| formula | space group | system | method | result | observed |
|---|---|---|---|---|---|
| trigonal BaMnWO6 | P312, trigonal | - | PBEsol | harmonic average of the effective mass of holes over crystal directions 1.713 m_e; arithmetic mean of the Voigt and Reuss shear moduli 40.91 GPa; isotropic Young's modulus in the Voigt–Reuss–Hill (VRH) scheme 108.2 GPa; elastic tensor component C11 210.1 GPa; elastic tensor component C12 100.4 GPa; elastic tensor component C13 60.01 GPa | - |
| cubic Ti3AuN | Pm-3m, cubic | +3% (001) biaxial strain | PET-OMat-S (machine-learned potential) | strain-induced change in total energy 23.92 meV/atom; average in-plane normal stress (+ tensile, − compressive) 8.582 GPa | - |
| rock-salt titanium nitride | - | biaxially strained by +2.4% in the (111) plane, cell otherwise fixed | PBEsol | intrinsic resistivity at 300 K 18 μΩ·cm | unstrained TiN (face-centred cubic, Fm-3m): resistivity = 21.7 μΩ cm |
| monoclinic PdPtAuCu2 | Cm, monoclinic | - | PBEsol | DOS near E_F (about ±0.2 eV) 0.459 states/eV per atom | - |
| orthorhombic Zr4AuCu | Cmmm, orthorhombic | - | PBEsol | volume per atom 20 Å^3/atom | - |
| Mg2Cd3S3Te2 | R3m | - | PBEsol | calculated minimum direct band gap 0.149 eV | - |
| LiAlI4 | I-4 | - | PBEsol | bulk modulus B 6 GPa | - |
| monoclinic CsHF | C2/m, monoclinic | under 3 GPa | HSE06+BSE | binding energy E_b of the lowest-energy direct exciton 1.089 eV; BSE refractive index at 589 nm 1.647 | - |